Crystal & Case & Theory & Result \\
\hline
the transition state of the gas-phase protolysis Rh(MeCp)(chd) + CH3CH2OH → Rh(CH3CH2O)(chd) + MeCpH & singlet path; MeCpH: 1-methylcyclopentadiene, chd: 1,3-cyclohexadiene & ωB97X-D3(BJ) & Rh-C distance (breaking bond) 2.34 Å; Rh-C Mayer bond order (breaking bond) 0.78; H-O distance (breaking bond) 1.31 Å; H-O Mayer bond order (breaking bond) 0.33; Rh-O distance (forming bond) 2.04 Å; Rh-O Mayer bond order (forming bond) 0.40 \\
gas-phase reaction Rh(CH$_2$CHCH$_2$)(CO)$_2$ + HBr → RhBr(CO)$_2$ + CH$_3$CHCH$_2$ & - & ωB97X-D3(BJ) & Rh-C distance (reacting bond in the first reactant) 2.17 Å; Rh-C Mayer bond order (reacting bond in the first reactant) 1.51; Hirshfeld charge on the Rh in the first reactant 0.16 e; H-Br distance (reacting bond in the second reactant) 1.42 Å; H-Br Mayer bond order (reacting bond in the second reactant) 0.99 \\